| Crystal | Space group | System | Theory | Result |
|---|---|---|---|---|
| wurtzite CdSe | - | biaxial ε_∥ = -1.5%, (0001) plane | optB86b-vdW | ΔE vs. the undeformed cell 3.438 meV atom⁻¹; average in-plane stress (σ_xx + σ_yy)/2 (tensile > 0) -1.159 GPa |
| SrAlGaB2O7 | R3 | biaxial ε_∥ = +3%, (0001) plane | r2SCAN meta-GGA | ΔE vs. the undeformed cell 14.69 meV atom⁻¹; average in-plane stress (σ_xx + σ_yy)/2 (tensile > 0) 5.491 GPa |
| VWCN | P3m1 | +1.6% uniaxial deformation along [11-20], cell otherwise fixed | PET-OMat-S (machine-learned potential) | ΔE vs. the undeformed cell 4.792 meV atom⁻¹; uniaxial stress (+ tensile, − compressive) 9.783 GPa |
| GeS2 | Fdd2 | -0.8% uniaxial strain parallel to [010] | r2SCAN meta-GGA | ΔE vs. the undeformed cell 0.409 meV atom⁻¹; uniaxial stress (+ tensile, − compressive) -0.494 GPa |
| InAlP2 | P-4m2 | biaxial ε_∥ = -3%, (100) plane | r2SCAN meta-GGA | ΔE vs. the undeformed cell 20.79 meV atom⁻¹; average in-plane stress (σ_xx + σ_yy)/2 (tensile > 0) -4.882 GPa |
| Ba2IrO4 | I4/mmm | biaxial ε_∥ = +0.5%, (110) plane | PET-MAD-S 1.6 (machine-learned potential) | ΔE vs. the undeformed cell 0.534 meV atom⁻¹; average in-plane stress (σ_xx + σ_yy)/2 (tensile > 0) 1.039 GPa |
| 15R-ZnS | - | biaxial ε_∥ = +1.5%, (0001) plane | DFT (PBEsol) | ΔE vs. the undeformed cell 4.158 meV atom⁻¹; average in-plane stress (σ_xx + σ_yy)/2 (tensile > 0) 2.267 GPa |
| CrB-type YGe | - | biaxial ε_∥ = +0.8%, (001) plane | PET-OMAD-S (machine-learned potential) | ΔE vs. the undeformed cell 1.346 meV atom⁻¹; average in-plane stress (σ_xx + σ_yy)/2 (tensile > 0) 1.210 GPa |
| GeSb2Se4 | R-3m | -1.5% uniaxial strain along [0001] | rVV10 | ΔE vs. the undeformed cell 0.781 meV atom⁻¹; uniaxial stress (+ tensile, − compressive) -0.642 GPa |
| 2H-WS2 | - | +1% uniaxial strain parallel to [11-20] | rev-vdW-DF2 | ΔE vs. the undeformed cell 1.177 meV atom⁻¹; uniaxial stress (+ tensile, − compressive) 2.203 GPa |
| SrPbSn2O6 | R3 | +0.8% uniaxial strain parallel to [0001] | DFT (PBEsol) | ΔE vs. the undeformed cell 0.207 meV atom⁻¹; uniaxial stress (+ tensile, − compressive) 0.552 GPa |
| Sc3S2 | R-3m | under +2.25% shear between [11-20] and [0001] | PET-OMat-S (machine-learned potential) | ΔE vs. the undeformed cell 1.618 meV atom⁻¹; stress in shear 1.149 GPa |
| Mg2CdZnSe4 | Cm | biaxial ε_∥ = +1.6%, (001) plane | r2SCAN meta-GGA | ΔE vs. the undeformed cell 2.880 meV atom⁻¹; average in-plane stress (σ_xx + σ_yy)/2 (tensile > 0) 1.094 GPa |
| MgTe | R3m | (0001) biaxial strain, ε_∥ = +1%, ε_⊥ = 0 | PET-OMat-S (machine-learned potential) | ΔE vs. the undeformed cell 1.599 meV atom⁻¹; average in-plane stress (σ_xx + σ_yy)/2 (tensile > 0) 0.736 GPa |
| Fr2AgAsCl6 | Fm-3m | biaxial ε_∥ = +1.2%, (001) plane | r2SCAN meta-GGA | ΔE vs. the undeformed cell 1.096 meV atom⁻¹; average in-plane stress (σ_xx + σ_yy)/2 (tensile > 0) 0.481 GPa |
| CdHg4SeTe4 | R3m | +1.5% biaxial strain in the (11-20) plane | DFT-LDA | ΔE vs. the undeformed cell 3.339 meV atom⁻¹; average in-plane stress (σ_xx + σ_yy)/2 (tensile > 0) 1.110 GPa |